First-principles data

orthorhombic ThSnS3 (Pnma) was studied in r2SCAN+rVV10, where its magnetic moment per atom equals 0.00 Bohr magnetons per atom.
beta-dicobalt chloride trihydroxide was studied in PBEsol+DMFT at 600 K, where its DMFT magnetic-ion character of the band-edge states (lesser of the two edge values, 0 if there is no gap or a broad band defines it) equals 81 % and its average long-lived magnetic moment of the Co atoms from DMFT equals 2.9 μ_B.
Within DFT-r2SCAN, cubic LuScOs2 (Fm-3m) is found to have a mean atomic volume of 17.4 Å³/atom.
tetragonal KNpO2(PO4) (P4/nmm) was studied in DFT-PBE, where its mean atomic volume equals 18.9 Å³/atom.
orthorhombic IrSeBr (Pnma) was studied in DFT-HSE06, where its computed electronic band gap equals 1.19 eV.
rhombohedral MgNi3O6 (R3) was studied in r2SCAN+U, where its density equals 5.37 g/cc.
orthorhombic La3Al (Pnma) was studied in DFT-r2SCAN, where its magnetic moment per atom equals 0.00 Bohr magnetons per atom.
monoclinic Cs3CoO3I (P2_1/m) was studied in r2SCAN+U+rVV10, where its site magnetic moment (max.) equals 2.07 μ_B, its μ0M equals 0.00 T and its FM stabilisation energy against the most favourable competing order equals -24 meV per magnetic atom.
Within r2SCAN+rVV10, tetragonal HgBrF (P4/nmm) is found to have a density of 8.53 g/cc and an atomisation energy per atom of 2.09 eV atom⁻¹.
CsMg(N3)3 (R-3m) was studied in DFT-r2SCAN, where its magnetic moment per atom equals 0.00 Bohr magnetons per atom.
rhombohedral Li2NiMn3O8 (R-3m) was studied in DFT-r2SCAN, where its density equals 4.49 g/cc, its decomposition energy (negative if stable) equals 17 meV/atom and its atomisation energy per atom equals 4.91 eV atom⁻¹.
Within DFT-PBE, orthorhombic K2TiAs2 (Ibam) is found to have an enthalpy of formation of -0.66 eV atom⁻¹.
hexagonal YNi6Sn2 (P6mm) was studied in DFT-r2SCAN, where its computed electronic band gap equals 0.00 eV.
wurtzite aluminium nitride (P6_3mc) was studied in HSEsol, where its magnetic moment per atom equals 0.00 Bohr magnetons per atom.
Within r2SCAN+rVV10, cubic calcium bromide iodide (CaIBr) (F-43m) is found to have a mean atomic volume of 38.0 Å³/atom.
Within DFT-r2SCAN, tetragonal SrCuF4 (I4/mcm) is found to have a B0 of 74 GPa.
orthorhombic ZnCo(SeO3)2 (Pnn2) was studied in r2SCAN+U, where its magnetic moment per atom equals 0.00 Bohr magnetons per atom.
orthorhombic Ca2Tb3GaSi2 (Cmcm) was studied in DFT-r2SCAN, where its density equals 5.41 g/cc and its density of states at the Fermi level equals 0.204 per eV per atom.
monoclinic CrVF5 (C2/c) was studied in DFT-HSE06, where its computed electronic band gap equals 2.86 eV.
Within r2SCAN+rVV10, Cs2RaBaBr6 (Fm-3m) is found to have a density of 3.68 g/cc, a decomposition energy (negative if stable) of 160 meV/atom and an atomisation energy per atom of 3.62 eV atom⁻¹.
orthorhombic Tl2Au2HfSe4 (C222) (NSP calculation) was studied in r2SCAN+rVV10, where its enthalpy of formation equals -0.60 eV atom⁻¹.
Within evGW0 from PBE, rhombohedral SrCaSn2N4 (R-3m) is found to have an Eg^dir (evGW₀) of 2.41 eV.
trigonal TbThN2F (P3m1) was studied in DFT-r2SCAN (remark: 4f levels left out), where its computed electronic band gap equals 2.72 eV.
rhombohedral TlHg2SbTe4 (R-3m) was studied in r2SCAN+rVV10, where its density equals 7.47 g/cc, its decomposition energy (negative if stable) equals 37 meV/atom and its atomisation energy per atom equals 2.25 eV atom⁻¹.